First-principles data

- Ti2Rh4SiGe (Cmmm), (001) in-plane biaxial strain of +1.5%, no out-of-plane cell relaxation: DFT (PBEsol) mean distance to the nearest neighbour 2.668 Å, shortest distance from Si to its first shell of neighbours 2.664 Å, longest distance from Si to its first shell of neighbours 2.814 Å
- Bi3AlS6 (R3m), on the lattice of Bi3AlSe6: r2SCAN+D3(BJ) mean distance to the nearest neighbour 2.705 Å, mean distance from the S site to its first shell of neighbours 2.798 Å
- PtIn2 (I4/mcm), in the unit cell of RhIn2: DFT (PBEsol) mean distance to the nearest neighbour 2.789 Å, mean distance from the Pt site to its 10 nearest neighbours 2.809 Å
- HfTi2SSe5 (P3m1), in the unit cell of HfSn2SSe5: r2SCAN+D3(BJ) mean distance to the nearest neighbour 2.607 Å, mean distance from the Ti site to its 6 nearest neighbours 2.607 Å